First-principles data

At the PBEsol at r2SCAN's lattice level, a pair made of O-site C and Hf-site Sr in o-HfO2 in Pca21, orthorhombic (charge -2, at a 4-fold site of O, C1 symmetry, local vibrational mode: the only one, an asymmetric Hf-C-Hf stretch) (remark: its lab check passed, but had no case like this) shows a harmonic wavenumber of 873 cm-1.
According to DFT-PBEsol, the band of the bend of OH bonded to Ga and Si (the higher in wavenumber of 2 such; one mode per cell) at the reacting site after the step O-SiH2(NHtBu)* + H2O → O-SiH2(OH)* + tBuNH2 (earlier: SiH2(NHtBu)2 binds at O-H and loses NHtBu as tBuNH2) on a-InGaZnO4 (6.9 OH/nm²) (lateral cell size 1.2 nm²) (remark: such values missed their lab check in r2SCAN+rVV10; one small patch, and a learned potential made the glass; the product may have lower forms) has a harmonic wavenumber of 857 cm-1.